Ti4Pt4In2BiSb in I-4 by vdW-DF3-opt2 => mean atomic volume 20.1 Å³/atom